{"formula": "Ga(OH)2(H2O)-AsH2 cluster model of GaAs at the second transition state of gallium–arsenic bond scission by OH⁻ in aqueous medium", "case": "1 further explicit water, etchant at 1 mol/L, hydrolysis; at this point: H transfer", "xc": "ωB97M-V/SMD//B3LYP-D4", "IAO net charge q(Ga) of the central atom [e]": 1.36, "IAO partial charge of the leaving arsenic atom [e]": -0.46}